Task: estimate the HSE06 result for a neutral Pt interstitial in Y3PtAuAgIn3 (P3) (27-atom cell, from the pure elements) (remark: doubtful: it includes the strain energy of another functional's geometry).
Answer: defect formation energy 0.82 eV

Task: estimate the PBEsol result for NbFe2In (Fm-3m).
Answer: electronic DOS in a window of about ±0.2 eV centered on the Fermi energy 0.338 states/eV per atom, average electron speed at the Fermi level 1.655 10⁵ m/s, G<sub>H</sub> 104.5 GPa, modulus of elasticity (Hill average) 269.3 GPa, elastic stiffness c11 342.3 GPa and elastic stiffness c12 148.1 GPa

Q: What does r2SCAN give for the Sn<sub>2</sub>Ge<sub>3</sub>SeTe<sub>4</sub> (11-20) surface (R3m) (8.5 Å film)?
A: The computed band gap is 0.81 eV.

Q: What does SCAN give for the point defect Au<sub>Co</sub> in Ta<sub>3</sub>Co (Pm-3n) (1 in 8)?
A: The electronic DOS in a window of about ±0.4 eV centered on the Fermi energy is 0.777 states/eV per atom.

Q: What does r2SCAN give for ordered Cu2HgSnSe0.5S0.5Te3 (Cm, #8)?
A: The mass density is 6.477 g cm⁻³, the mean distance to the closest neighbouring atom is 2.511 Å, the a is 12.07 Å, the lattice parameter b is 8.673 Å, the cell length c is 8.665 Å and the β (conventional cell) is 90.50 degrees.

Task: estimate the r2SCAN result for Mg<sub>4</sub>Pt<sub>2</sub>PdAg (R-3m).
Answer: electronic DOS in a window of about ±0.4 eV centered on the Fermi energy 0.314 states/eV per atom

Task: estimate the HISS result for the point defect Si<sub>Al</sub> (next to 8 Al and 4 Zr) in ZrTi<sub>2</sub>Al<sub>5</sub> (I4/mmm) (1 in 25).
Answer: electronic DOS in a window of about ±0.4 eV centered on the Fermi energy 0.333 states/eV per atom

Task: estimate the vdW-DF3-opt2 result for CaMg<sub>2</sub>Cu<sub>2</sub> (C2/m).
Answer: electronic DOS in a window of about ±0.4 eV centered on the Fermi energy 0.456 states/eV per atom

Q: What does r2SCAN give for the V<sub>2</sub>MoAu (110) surface (P4/mmm) (4.4 Å film)?
A: The mean distance to the closest neighbouring atom is 2.432 Å, the film thickness (nucleus to nucleus) is 2.565 Å and the shortest interatomic distance is 2.343 Å.

Task: estimate the BEEF-vdW result for the point defect Ni<sub>Co</sub>[0] in CoNi<sub>2</sub>Cu<sub>5</sub> (Pm) (32-atom cell, from the pure elements) (remark: doubtful: it includes the strain energy of another functional's geometry).
Answer: defect formation energy -0.25 eV

Q: What does RPA@r2SCAN give for VMo<sub>3</sub>N<sub>4</sub> (P-6m2)?
A: The formation enthalpy is -0.53 eV/atom.

Task: estimate the HSEsol result for the GaAl<sub>2</sub>AsSb<sub>2</sub> (010) surface (Cm) (6.4 Å film).
Answer: valence band maximum below the vacuum level 5.38 eV

Q: What does PET-OMAD-S (machine-learned potential) give for Sc2Zr3TiNb2C8 (C2/m)?
A: The volume is 11.7 Å³ per atom.

Task: estimate the N12 result for the (101) surface of NbV5W4 (P4/mmm) (12.0 Å film).
Answer: electron work function 3.63 eV

Task: estimate the r2SCAN+rVV10 result for Bi substituting for Se in a sheet of Si2Se (1 in 16).
Answer: ΔE<sub>sub</sub> 1.45 eV

Task: estimate the SOGGA result for the TiCoAgAl (110) surface (P4mm) (4.0 Å film).
Answer: computed band gap 0.00 eV

Task: estimate the PBE0-1/3 result for Fe substituting for Zn (site 4 of 4) in HgZn2Se3 (P3m1) (1 in 12).
Answer: total spin moment per cell 4 μ_B and highest spin moment of any atom 3.600 μ_B

Q: What does r2SCAN+rVV10 give for Fe<sub>2</sub>CoNi<sub>3</sub> (Cmmm)?
A: The formation enthalpy is -0.11 eV/atom.

Q: What does rev-vdW-DF2+SOC give for a nanosheet of NpO<sub>2</sub>F<sub>2</sub> (neptunyl fluoride) (R-3m) (1 layer)?
A: The highest spin moment of any atom is 0.849 μ_B and the magnitude of the largest atomic orbital magnetic moment is 2.247 μ_B.

Q: What does HSE06 give for the point defect Ge<sub>Ti</sub> (14-fold site) in omega-titanium (1 in 36)?
A: The electronic DOS in a window of about ±0.4 eV centered on the Fermi energy is 0.612 states/eV per atom.

Task: estimate the HSEsol result for the point defect Mo<sub>Nb</sub> in NbRu<sub>2</sub>Al (Fm-3m) (1 in 8).
Answer: electronic DOS in a window of about ±0.4 eV centered on the Fermi energy 0.158 states/eV per atom

Q: What does r2SCAN give for the point defect Na<sub>Ca</sub> in CaZrF<sub>6</sub> (calcium hexafluorozirconate) (Cmme) (1 in 4)?
A: The total spin moment per cell is 1 μ_B and the highest spin moment of any atom is 0.154 μ_B.

Task: estimate the HSE06 result for Cs<sub>2</sub>AlH<sub>3</sub>F<sub>2</sub> (Amm2).
Answer: computed band gap 3.97 eV

Task: estimate the SOGGA result for Mn4AlZn3 (I4/mmm).
Answer: electronic DOS in a window of about ±0.4 eV centered on the Fermi energy 0.711 states/eV per atom, near-E<sub>F</sub> spin polarization -44.59 % and highest spin moment of any atom 2.897 μ_B